First-principles data

## AgTlO2 (R-3m), (11-20) surface, 5.1 Å film
HSE06 results
computed electronic band gap: 1.39 eV

## calcium metaniobate (C2/m)
r2SCAN+D3(BJ)-ATM results
remark: doubtful
hole effective mass mh* harmonically averaged over directions: 1.480 m_0

## BaIrPdO6 (P312)
HSE06 results
computed largest energy gap near the Fermi level: 1.522 eV
computed HOMO-LUMO gap: 1.522 eV
largest local spin magnetic moment μ_spin: 1.535 Bohr magnetons

## HfCaSiO5 (C2/c)
TM results
remark: doubtful: it includes the strain energy of another functional's geometry
heat of formation: -3.30 eV/atom